DFT results

Task: estimate the r²SCAN, with independent particles result for Fe5Ni3 (Cmmm).
Answer: film's extinction coefficient k at 193 nm 1.58 and film's refractive index n at 193 nm 1.02

Q: What does r²SCAN with the gap of HSE06, with independent particles give for DyBi2O4I (P4/mmm, no. 123)?
A: The film's extinction coefficient k at 193 nm is 2.09 and the film's refractive index n at 193 nm is 2.45.

Task: estimate the r²SCAN, with independent particles result for DyScHg2 (Fm-3m).
Answer: film's extinction coefficient k at 193 nm 1.80, film's refractive index n at 193 nm 0.96 and thickness for an optical density of 3 at 193 nm 63 nm

Task: estimate the r²SCAN with the gap of HSE06, with independent particles result for SrMgZnN2 (P3m1, no. 156).
Answer: film's extinction coefficient k at 193 nm 1.22 and film's refractive index n at 193 nm 2.24

Q: What does r²SCAN+U with the gap of HSE06, with independent particles give for CuRu3O12 (R3c, no. 161)?
A: The film's extinction coefficient k at 193 nm is 1.07 and the film's refractive index n at 193 nm is 1.44.

Task: estimate the r²SCAN+U with the gap of HSE06, with independent particles result for zircon-type bismuth vanadate.
Answer: film's extinction coefficient k at 193 nm 1.21 and film's refractive index n at 193 nm 2.85

Task: estimate the r²SCAN with the gap of HSE06, with independent particles result for Nd2Cd6S9 (P31m, no. 157).
Answer: film's extinction coefficient k at 193 nm 1.33 and film's refractive index n at 193 nm 2.45

Q: What does r²SCAN+rVV10 with the gap of HSE06, with independent particles give for NaHTe (P21/m, no. 11)?
A: The film's extinction coefficient k at 193 nm is 1.40 and the film's refractive index n at 193 nm is 2.17.

Q: What does r²SCAN, with independent particles give for ReFeB (Pnma, no. 62)?
A: The film's extinction coefficient k at 193 nm is 2.25, the film's refractive index n at 193 nm is 1.89 and the thickness for an optical density of 3 at 193 nm is 47 nm.

Q: What does r²SCAN with the gap of HSE06, with independent particles give for Ag2MgTe2 (R-3m, no. 166)?
A: The film's extinction coefficient k at 193 nm is 2.41 and the film's refractive index n at 193 nm is 1.73.

Q: What does r²SCAN, with independent particles give for YMgAu2 (Fm-3m, no. 225)?
A: The film's extinction coefficient k at 193 nm is 1.62 and the film's refractive index n at 193 nm is 1.52.

Q: What does r²SCAN with the gap of HSE06, with independent particles give for CdZn2Se2Br2 (P-4m2, no. 115)?
A: The film's extinction coefficient k at 193 nm is 1.18 and the film's refractive index n at 193 nm is 2.51.